{"compound": "CoPtPdZn", "space_group": "Pmm2", "method": "PBE", "DOS at EF [states/eV per atom]": 0.865, "mean Fermi velocity ⟨vF⟩ [10⁵ m/s]": 2.789, "spin polarization P close to the Fermi level [%]": -70.44, "max. atomic spin moment ms [μB]": 1.984}
{"compound": "Ga2SbBi", "space_group": "No. 99", "system": "external pressure of 6 GPa", "method": "PBE+D3(BJ)", "DOS at EF [states/eV per atom]": 0.394}
{"compound": "δ′-niobium mononitride", "system": "-3% equibiaxial strain in (11-20), other strain components zero", "method": "PBE", "DOS at EF [states/eV per atom]": 0.189, "mean Fermi velocity ⟨vF⟩ [10⁵ m/s]": 5.204, "energy difference ΔE with respect to the unstrained lattice [meV per atom]": 50.36, "average in-plane normal stress (+ tensile, − compressive) [GPa]": -26.52}
{"compound": "LaYPt4Ga4", "space_group": "No. 99", "system": "(001) biaxial strain, ε = +1%", "method": "r2SCAN", "remark": "doubtful", "DOS at EF [states/eV per atom]": 0.577}
{"compound": "hcp Sn", "space_group": "P63/mmc", "method": "WC", "DOS at EF [states/eV per atom]": 0.508, "mean Fermi velocity ⟨vF⟩ [10⁵ m/s]": 12.58}
{"compound": "PtNi3Al4", "space_group": "No. 123", "system": "(001) biaxial strain, ε = +1.6%", "method": "PBEsol", "DOS at EF [states/eV per atom]": 0.411}
{"compound": "PbSiCSn", "space_group": "P3m1", "method": "LDA", "DOS at EF [states/eV per atom]": 0.321}
{"compound": "TiMoS4", "space_group": "No. 187", "system": "external pressure of 2 GPa", "method": "optB88-vdW", "DOS at EF [states/eV per atom]": 0.284}
{"compound": "PtNiGeSi", "space_group": "No. 31", "method": "PBEsol", "DOS at EF [states/eV per atom]": 0.308}
{"compound": "Ni4Co4CN", "space_group": "No. 123", "method": "PBE", "DOS at EF [states/eV per atom]": 1.219, "spin polarization P close to the Fermi level [%]": -67.71, "max. atomic spin moment ms [μB]": 1.974}
{"compound": "ZrNbC2", "space_group": "No. 166", "system": "uniaxially strained by -0.75% along [0001]", "method": "optB88-vdW", "DOS at EF [states/eV per atom]": 0.329, "mean Fermi velocity ⟨vF⟩ [10⁵ m/s]": 6.658}
{"compound": "HfFeSe", "space_group": "F-43m", "system": "-1.2% uniaxial strain along [111]", "method": "PBEsol", "DOS at EF [states/eV per atom]": 0.089, "energy difference ΔE with respect to the unstrained lattice [meV per atom]": 1.331, "applied uniaxial stress (σ > 0 for tension) [GPa]": -2.247}